Computed values

HISS predicts that a C vacancy near the SiO2/SiC (4H) interface on the polar faces, structure model 3 (interface 1: SiO2 on Si-face 4H-SiC(0001), depth in SiC: 1.2 Å, nearest neighbors of site: 4 Si) (remark: one site in one model; shallow levels aren't counted; the defect moves or rebonds away from this site) has a stable charge state at the VBM of 4H-SiC of 2 e and a thermodynamically stable charge state with the Fermi level at the 4H-SiC CBM of -2 e. r2SCAN meta-GGA predicts that one Si atom replacing C in the vicinity of the Al2O3/4H-SiC(0001) interface (5.8 Å inside 4H-SiC from interface 2, where its C face (000-1) meets Al2O3, site bonded to 4 Si) (remark: one site in one model; shallow levels aren't counted) has a stable charge state at the VBM of 4H-SiC of 1 e and a thermodynamically stable charge state with the Fermi level at the 4H-SiC CBM of 0.00 e.